First-principles data

Formula	Case	Method	Remark	FM slab spin moment difference, coated minus uncoated [μB per molecule]
clean Co(0001)	ordered monolayer of the carboxylic acid C12H22O2 (R-COOH → RCOO* + ½ H2, R = undec-10-enyl), Γ = 3.81 molecules nm⁻², 1/cell	BEEF-vdW on rev-vdW-DF2 geometries	not checked against measurements; uncertain by about 0.2 μB	0.0
clean Ni(111)	ordered monolayer of the alcohol C10H5F17O (R-OH → RO* + ½ H2, R = 1H,1H,2H,2H-perfluorodecyl), Γ = 3.21 molecules nm⁻², 1/cell	r2SCAN+rVV10 on rev-vdW-DF2 geometries	not checked against measurements; uncertain by about 0.2 μB	-0.4